First-principles data

Formula  Symmetry  System  Theory  Remark  Result
cubic gold  Fm-3m  cleavage along a (111) plane doped with Sn at Au sites, 3.39 Sn per nm² or 1 per 4 primitive cells of the plane, neutral cell, cut between atomic planes 2.38 Å apart  RPBE on rescaled r2SCAN geometries  not checked against measurements  relaxed cleavage energy (sum over both faces) 0.785 J/m^2
cubic copper  Fm-3m  cleavage along a (111) plane doped with La at Cu sites, 4.52 La per nm² or 1 per 4 primitive cells of the plane, neutral cell, cut between atomic planes 2.06 Å apart  RPBE on rescaled r2SCAN geometries  not checked against measurements; the guests by themselves already part the crystal  relaxed cleavage energy (sum over both faces) 1.07 J/m^2
cubic magnesium aluminate  Fd-3m  brittle cleavage parallel to the (311) crystallographic plane, spinel structure, a cut that shares one atomic plane's atoms between the two sides, with O outermost on both sides  DFT-r2SCAN  not checked against measurements; may depend on the slab's thickness  ideal work of separation to form two surfaces relaxed with (1×1) periodicity 4.14 J/m^2
cubic purple plague  Fm-3m  brittle cleavage parallel to the (111) crystallographic plane, fluorite-type structure, cut between atomic planes 1.73 Å apart, with Al outermost on both sides  DFT-r2SCAN  not checked against measurements  ideal work of separation to form two surfaces relaxed with (1×1) periodicity 2.46 J/m^2; sum of the unrelaxed surface energies of the two cleavage faces (γ1 + γ2) 2.52 J/m^2; theoretical cohesive strength for rigid-block separation 17.5 GPa; crack opening at the maximum of the traction–separation curve 0.49 Å; ideal work of separation per severed bond (no relaxation) 0.49 eV
Co  P63/mmc  cleavage through a sheet of Mo on Co sites in the (0001) plane, 4.78 Mo per nm² or 1 per 4 primitive cells of the plane, neutral cell, cut between atomic planes 1.98 Å apart  r2SCAN+rVV10 on rescaled PBEsol geometries  not checked against measurements  relaxed cleavage energy (sum over both faces) 5.12 J/m^2
cubic ruthenium aluminide  Pm-3m  brittle cleavage parallel to the (100) crystallographic plane, cut between atomic planes 1.49 Å apart, with Ru outermost on one side and Al on the other  PBEsol on rescaled r2SCAN geometries  not checked against measurements; may be of another magnetic state  ideal work of separation to form two surfaces relaxed with (1×1) periodicity 5.95 J/m^2; sum of the unrelaxed surface energies of the two cleavage faces (γ1 + γ2) 6.36 J/m^2; rigid-block cohesive strength estimated at the separation of maximum traction in r2SCAN 37.6 GPa
hexagonal ruthenium  P63/mmc  cleavage along a (0001) plane doped with Mg at Ru sites, 3.95 Mg per nm² or 1 per 4 primitive cells of the plane, neutral cell, cut between atomic planes 2.13 Å apart  RPBE on rescaled r2SCAN geometries  not checked against measurements  relaxed cleavage energy (sum over both faces) 4.01 J/m^2
cubic molybdenum  Im-3m  cleavage along a (110) plane doped with S at Mo sites, 3.56 S per nm² or 1 per 4 primitive cells of the plane, neutral cell, cut between atomic planes 2.23 Å apart  PBEsol on rescaled r2SCAN geometries  not checked against measurements  relaxed cleavage energy (sum over both faces) 4.88 J/m^2
NiAl  Pm-3m  cleavage on the (211) plane, with a stepped cut in a cell of 4.95 × 8.09 Å  r2SCAN+rVV10 on r2SCAN geometries  not checked against measurements  work of cleavage into two relaxed surfaces with the energetically most favourable structure found at the r2SCAN level 4.66 J/m^2
cubic magnesium oxide  Fm-3m  brittle cleavage parallel to the (100) crystallographic plane, cut between atomic planes 2.10 Å apart, with Mg and O outermost on both sides  DFT-r2SCAN  not checked against measurements  ideal work of separation to form two surfaces relaxed with (1×1) periodicity 2.21 J/m^2; sum of the unrelaxed surface energies of the two cleavage faces (γ1 + γ2) 2.25 J/m^2; theoretical cohesive strength for rigid-block separation 19.9 GPa; crack opening at the maximum of the traction–separation curve 0.38 Å; ideal work of separation per severed bond (no relaxation) 0.62 eV
cubic iridium  Fm-3m  (111) cleavage through a layer of interstitial H, 3.91 H per nm² or 1 per 4 primitive cells of the plane, neutral cell, cut between atomic planes 2.22 Å apart  PBEsol on rescaled r2SCAN geometries  not checked against measurements  relaxed cleavage energy (sum over both faces) 4.41 J/m^2
ZnS  F-43m  cleavage on the (111) plane, with a stepped cut in a cell of 7.63 × 7.63 Å at 60°  DFT-r2SCAN  not checked against measurements; may depend on the slab's thickness  work of cleavage into two relaxed surfaces with the energetically most favourable structure found at the r2SCAN level 1.547 J/m^2
C  Fd-3m  cleavage on the (110) plane, with a stepped cut in a cell of 2.52 × 7.12 Å  PBEsol on rescaled r2SCAN geometries  not checked against measurements; may be of another magnetic state  work of cleavage into two relaxed surfaces with the energetically most favourable structure found at the r2SCAN level 10.04 J/m^2
NiSi  Pnma  cleavage on the (010) plane, MnP-type structure, axes b < a < c, cut between atomic planes 1.67 Å apart, with Ni and Si outermost on both sides  r2SCAN+rVV10 on r2SCAN geometries  not checked against measurements  ideal work of separation to form two surfaces relaxed with (1×1) periodicity 4.61 J/m^2; sum of the unrelaxed surface energies of the two cleavage faces (γ1 + γ2) 4.83 J/m^2; rigid-block cohesive strength estimated at the separation of maximum traction in r2SCAN 33.1 GPa
cubic aluminum  Fm-3m  cleavage along a (111) plane doped with W at Al sites, 3.63 W per nm² or 1 per 4 primitive cells of the plane, neutral cell, cut between atomic planes 2.30 Å apart  DFT-r2SCAN  not checked against measurements  relaxed cleavage energy (sum over both faces) 2.21 J/m^2
cubic zirconium carbide  Fm-3m  brittle cleavage parallel to the (110) crystallographic plane, with a stepped cut in a cell of 4.71 × 6.66 Å  r2SCAN+rVV10 on r2SCAN geometries  not checked against measurements  work of cleavage into two relaxed surfaces with the energetically most favourable structure found at the r2SCAN level 5.74 J/m^2